Task: estimate the HSE06 result for N on O's site with added F near the interface of amorphous SiO2 on amorphous InGaZnO4 (3.0 Å into the amorphous InGaZnO4 from interface 1) (remark: one site in one model; includes a wider rearrangement of the stack; an unsure charge correction; its depth differs with its charge; not checked against measurements).
Answer: energy to release F to an interstitial site 5.1 Å into amorphous InGaZnO4, Fermi level at the VBM of amorphous InGaZnO4 0.96 eV and binding energy of F relative to interstitial F at 5.1 Å into the amorphous InGaZnO4, positive for bound, EF at the a-InGaZnO4 midgap 1.10 eV